Simulation summary

compound; symmetry; case; functional; result
LaAg2Al3; P6/mmm; -; r²SCAN; "c33 179.1 GPa; c44 58.56 GPa; Hill-averaged Poisson ratio 0.249; longitudinal sound speed in the polycrystalline material 5.200 km s⁻¹; shear sound speed (polycrystalline) 3.008 km s⁻¹; Debye temperature derived from elastic moduli 367.2 K"
Ru3Rh2; C2/m; strained +6.75% in shear between [001] and [010]; GGA-PBE; "mean distance to the closest neighbouring atom 2.607 Å; shortest Ru–neighbor distance in the first coordination shell 2.585 Å; first-shell Ru bond distance (max.) 2.851 Å"